DFT results

## the reaction H2O* + I* → HI* + OH* on Mo(321)
harmonic transition-state theory on rev-vdW-DF2 results
remark: this method missed its lab check on barriers
log10 of the forward rate constant in s⁻¹ at 200 °C, per site at unit coverages: 3.8
log10 of the forward rate constant in s⁻¹ at 300 °C, per site at unit coverages: 5.2
log10 of the forward rate constant in s⁻¹ at 400 °C, per site at unit coverages: 6.2
base-10 logarithm of the per-site reverse rate constant in s⁻¹ at 300 °C and unit coverages: 11.2